{"formula": "CsRbH₂Cl₄ (100)", "sg": "I422", "case": "thickness t = 10.7 Å", "xc": "DFT (PBEsol)", "calculated Eg (direct) [eV]": 5.401}
{"formula": "ordered Ba₀.₅Sr₀.₅Al (110)", "sg": "Cmcm", "case": "thickness t = 8.8 Å", "xc": "HSE06 hybrid DFT", "electronic DOS in a window of about ±0.2 eV centered on the Fermi energy [states/eV per atom]": 0.777}
{"formula": "La-Au compound La₂Au", "sg": "Pnma", "case": "nickel dopant on a gold site, sublattice concentration 1/8", "xc": "MACE-MPA-0 (machine-learned potential)", "substitutional energy [eV]": 1.06}
{"formula": "ordered Hg₀.₂Zn₀.₈S", "sg": "I4̄", "case": "neutral vacant mercury site, supercell size: 40 atoms", "xc": "r2SCAN meta-GGA", "average displacement of first-nearest-neighbor atoms away from the defect site [Å]": -0.140, "maximum host-atom displacement Δr_max [Å]": 0.140}
{"formula": "Ba₂La₂CoTe₂O₁₂", "sg": "R3̄", "xc": "r2SCAN meta-GGA", "E_f [eV/atom]": -2.42}
{"formula": "copper germanium sulphide", "sg": "Fdd2", "case": "selenium dopant on a sulfur site (site 1 of 3), sublattice concentration 1/12", "xc": "PET-MAD-S 1.6 (machine-learned potential)", "substitutional energy [eV]": 0.39}
{"formula": "InAl₂As₂Sb", "sg": "P3m1", "case": "sulfur dopant on an arsenic site (site 3 of 4), sublattice concentration 1/12", "xc": "r2SCAN meta-GGA", "substitutional energy [eV]": 0.41}
{"formula": "Ag₆AsPO₈", "sg": "R3", "xc": "HSE06 hybrid DFT", "remark": "doubtful", "calculated band gap [eV]": 1.51}
{"formula": "Zr₇C₂N₅", "sg": "P1̄", "case": "oxygen dopant on a nitrogen site (site 1 of 3), sublattice concentration 1/10", "xc": "r2SCAN meta-GGA", "a [Å]": 3.271, "length of lattice vector b [Å]": 5.668, "unit-cell parameter c [Å]": 9.801, "doped-site bond distance d_avg, averaged over the 6 nearest neighbours [Å]": 2.383, "change in cell volume per atom [%]": 0.073}
{"formula": "Zr-Pd compound Zr₃Pd₅", "sg": "P4/mmm", "case": "(110) facet, thickness t = 7.3 Å", "xc": "HSE06 hybrid DFT", "electronic DOS in a window of about ±0.2 eV centered on the Fermi energy [states/eV per atom]": 0.458}
{"formula": "PbSn₂S₂Se (100)", "sg": "Cmc2₁", "case": "thickness t = 11.3 Å", "xc": "DFT-LDA", "EA [eV]": 3.96}
{"formula": "ordered Ba₀.₅Ca₀.₅P", "sg": "P6̄m2", "xc": "HSE06 hybrid DFT", "a [Å]": 4.655, "unit-cell parameter c [Å]": 6.175, "density ρ [g/cm^3]": 3.430, "mean distance to the closest neighbouring atom [Å]": 2.704, "average nearest-neighbor distance for phosphorus atoms [Å]": 2.290}